Calculated properties

RPBE on rescaled r2SCAN geometries predicts that cleavage along a (100) plane doped with Sc at Ti sites in TiN (No. 225) (2.79 Sc per nm² or 1 per 4 primitive cells of the plane, neutral cell, cut between atomic planes 2.12 Å apart, with Ti and N outermost on both sides) (remark: not checked against measurements) has a rigid ΔW_sep per Sc atom (doped minus pure crystal) of -0.38 eV, an ideal cleavage strength (rigid separation, estimated at the opening where the r2SCAN stress peaks) of 25.0 GPa and a relative shift of the maximum traction from the pure-crystal value, estimated at the opening of maximum traction in r2SCAN of -7.1 %.